Calculated properties

With r²SCAN, we obtain for CaScCu₂Si₂ [P-3m1] a lowest optical phonon at the zone centre (negative if imaginary) of 70.23 cm⁻¹.
With HSE, we obtain for A15 Ta₃Au (-1% equibiaxial strain in (001)) a lowest optical phonon at the zone centre (negative if imaginary) of 74.55 cm⁻¹.
Calculations on YZn₂Ge [P4/mmm] with PET-OMAD-S (machine-learned potential) yield a lowest optical phonon at the zone centre (negative if imaginary) of 63.74 cm⁻¹.
Calculations on SnSSe [P3m1] with rVV10 yield a lowest optical phonon at the zone centre (negative if imaginary) of 21.18 cm⁻¹.